rhombohedral RbHoS2(0001)/trigonal Pd3P2S8(0001) | r²SCAN+rVV10 | interfacial work of separation 0.385 J m-2 | shortest film–substrate distance 3.33 angstrom | interface dipole potential step ΔV -3.38 eV
W(110)/MoN-terminated MoN(11−20) interface | r²SCAN+rVV10 | interfacial work of separation 4.76 J m-2 | interfacial work of adhesion (bounded above by 2γ of the metal) 4.76 J m-2 | wetting angle θ 77.5 deg | separation between the metal and substrate slabs 2.07 angstrom
α-Th(111)/orthorhombic PtGe(001) | r²SCAN+rVV10 | interfacial work of separation 3.17 J m-2 | shortest film–substrate distance 2.95 angstrom | contact potential difference Φ(film) − Φ(substrate) -1.19 eV
Fm-3m BaO(100) on R-3m CaCN2(01-12) | r²SCAN+rVV10 | interfacial work of separation 0.500 J m-2 | shortest film–substrate distance 2.30 angstrom | interface dipole potential step ΔV -0.753 eV
tetragonal NbRu(101)/cubic SrTiO3(110) | r²SCAN+rVV10 (remark: this method failed a lab check: work of separation) | interfacial work of separation 2.44 J m-2
rhombohedral Ti5Al2C3(0001)/trigonal BaMg2As2(0001) | r²SCAN+rVV10 (remark: this method failed a lab check: work of separation) | interfacial work of separation 2.01 J m-2
scheelite ZrGeO4(001)/tetragonal Zr3GeO8(001) | r²SCAN+rVV10 | interfacial work of separation 3.13 J m-2 | shortest film–substrate distance 2.17 angstrom | interface dipole potential step ΔV -0.120 eV
cubic SrTiO3(110)/rhombohedral SrCN2(01-12), fit 2 | r²SCAN+rVV10 | interfacial work of separation 0.807 J m-2 | shortest film–substrate distance 2.25 angstrom | interface dipole potential step ΔV 1.16 eV